First-principles data

## (110) surface of MgF2, top Mg atom (originally bonded to 5 F) carrying 1 tfac (the surface has 1 F fewer; tfac = trifluoroacetylacetonate), 1.58 nm² slab cell
r2SCAN+rVV10 results
Bader net atomic charge (NAC) of Mg: 1.80 e
total Bader charge of the ligands: -0.88 e
outward relaxation of the Mg atom: 0.18 Å
shortest Mg-surface bond distance, d_min: 2.00 Å
no. of Mg-surface bonds left: 5

## clean MgO(100), top Mg atom (originally bonded to 5 O) carrying 2 Cl and 1 PEt3 (the surface has 2 H on its O atoms), 1.41 nm² slab cell
r2SCAN+rVV10 results
remark: a state may be metastable
Bader net atomic charge (NAC) of Mg: 1.73 e
total Bader charge of the ligands: -1.72 e
outward relaxation of the Mg atom: 1.29 Å
shortest Mg-surface bond distance, d_min: 2.04 Å
no. of Mg-surface bonds left: 2